According to r2SCAN, BaPd₂Ga in Pmmn, #59 has a phonon-limited resistivity at 300 K along the best direction in r2SCAN, with any correction for spin-orbit coupling of 10.82 μΩ cm. At the PBEsol level, MgTiIn2 in P4/mmm (wavelength: 633, thickness: 10) shows a yellowness b* of 1, a chroma C* of 2, a share of sunlight that a flat surface absorbs of 46 %, a transmittance of daylight through a film 10 nm thick of 22 %, a width of the hyperbolic range of photon energy of 0.00 eV and a contrast of the reflectance between polarisations at 633 nm of 8 points. At the r2SCAN+U level, PbCuAsO₄ in P1̄, #2 shows a density of 6.33 g/cm³ and an energy above competing phases of -2 meV/atom. At the r2SCAN+rVV10 level, Y₆ScS₈ in Fm3̄m, #225 shows a calculated band gap of 0.00 eV. According to r2SCAN, PbHg2O4 in C2/m has a bulk modulus of 94 GPa. According to r2SCAN, the (010) surface of Sr5Ta2O10 in P21 (remark: may be polar) has a surface energy of 1.44 J/m². According to r2SCAN, MAX-phase Mo₂GaC has a volume of 13.2 Å³ per atom. According to Boltzmann equation in r2SCAN+U, with Sb's mass set to 52, CrSbO₄ (chromium antimonate) in I4₁md, #109 (temperature: 300, mass of: Sb, mass: 52.0) has a mean width of the phonons, as a share of their frequency, at 300 K by the Boltzmann equation in r2SCAN+U, with one element's mass changed of 0.53 %, a share of the lattice thermal conductivity that is tunnelling between modes at 300 K by the Boltzmann equation in r2SCAN+U, with one element's mass changed of 2.05 %, a share of the heat-carrying phonons' scattering that is by four-phonon collisions at 300 K by the Boltzmann equation in r2SCAN+U, with one element's mass changed of 3.0 % and a free path beyond which half of the heat is carried at 300 K by the Boltzmann equation in r2SCAN+U, with one element's mass changed of 87.3 nm. At the the bands' velocities (r2SCAN, with PBEsol's spin-orbit correction) level, La2SbO in P4/nmm shows a plasma energy in r2SCAN, with any correction for spin-orbit coupling of 3.21 eV. At the r2SCAN level, MoMn2B4 in Immm shows a bulk modulus of 260 GPa. According to r2SCAN, ZrWRe in Imma has a bulk modulus of 245 GPa. At the AMSET without the carriers' screening of phonons (r2SCAN's bands fitted to HSE06's, with spin-orbit coupling) level, sulvanite-type copper vanadium telluride shows a mobility of electrons at 600 K by AMSET of 34 cm²/(V s), a peak power factor with electrons at 600 K by AMSET of 55.4 μW/(cm K²), a Seebeck coefficient with 10¹⁹ electrons per cm³ at 600 K by AMSET of -531 μV/K, a peak figure of merit with electrons at 600 K for an assumed lattice of 1.60, a mobility of electrons at 600 K by AMSET along the second-best axis of 34 cm²/(V s) and a rate at which polar phonons scatter electrons in the pure crystal at 600 K of 35.1 per ps.